hybrid DFT (HSE06) run on delta-Ni₂Al₃ (space group #164), [0001], [112̄0] shear strain component = +2.25% finished: calculated band-gap energy = 0.0 eV